First-principles data

Within r2SCAN+U, CuZnV₂O₆ [P1̄] is found to have a ρ of 4.47 g/cc and an energy relative to the most stable decomposition products of 25 meV/atom.
Within r2SCAN+rVV10, CdZnSnSbAsTe [P3m1] is found to have a magnetic moment per atom of 0.00 μ_B/atom.
Within DFT (r2SCAN), a (303̄1)-oriented TcMnOs₆ surface [P6̄m2] is found to have a surface formation energy of 3.42 J m⁻².
Within DFT (r2SCAN), BaTe₂O₇ [Cmcm] is found to have an atomic volume of 13.4 Å3/atom.
CuAgC [R3] was studied in DFT (r2SCAN), where its formation energy per atom equals 0.09 eV atom⁻¹.
MgNiGeO4 [Imma] was studied in hybrid DFT (HSE06), where its formation energy per atom equals -1.98 eV atom⁻¹.
Within r2SCAN+rVV10, the (100) surface of AgBiS [Pnma] is found to have a surface formation energy of 0.43 J m⁻².
Within DFT (r2SCAN), PtTi4N3 [P63/mmc] is found to have a bulk elastic modulus of 254 GPa.
Within r2SCAN+rVV10, Hf₂SnO₅ [P2₁/c] is found to have a formation energy per atom of -3.24 eV atom⁻¹.
Y₃FeC [Cmcm] was studied in DFT-PBEsol, where its magnetic moment per atom equals 0.00 μ_B/atom.
Within r2SCAN+rVV10, Bi2CuAlS5 [Pmm2] is found to have an atomic volume of 21.8 Å3/atom.
NaRuO₃ [Pnma] was studied in hybrid DFT (HSE06), where its max. atomic moment equals 1.48 Bohr magnetons and its μ0M equals 0.00 T.